Calculated properties

Task: estimate the harmonic transition-state theory on RPBE//rev-vdW-DF2 result for CHCC(CH)CHC* dissociation into CHCCHC* and CHC* on Ru(10-15).
Answer: log10(k1/s⁻¹), forward step, T = 200 °C 9.4, log10(k1/s⁻¹), forward step, T = 300 °C 10.1, log10(k1/s⁻¹), forward step, T = 400 °C 10.6 and log10 of the reverse rate constant in s⁻¹ at 300 °C, per site at unit coverages 0.9

Q: What does harmonic transition-state theory on rev-vdW-DF2 give for the ring cleavage of cyclo[BBB]* to give BBB* on the (110) facet of Mo (remark: this method missed its lab check on barriers)?
A: The log10(k1/s⁻¹), forward step, T = 200 °C is 12.1, the log10(k1/s⁻¹), forward step, T = 300 °C is 12.3, the log10(k1/s⁻¹), forward step, T = 400 °C is 12.4 and the log₁₀ of the backward rate constant kb (s⁻¹) at 300 °C is 4.2.